Computed values

## Fe₂Co₂In [R3̄m, No. 166]
GGA-PBEsol results
lowest optical phonon at the zone centre (negative if imaginary): 178.1 cm⁻¹

## Mn2FeGa [P4/mmm]
PBEsol+DMFT results
largest lasting moment of a d shell in the paramagnet: 2.055 μB
largest instantaneous moment of a d shell: 2.728 μB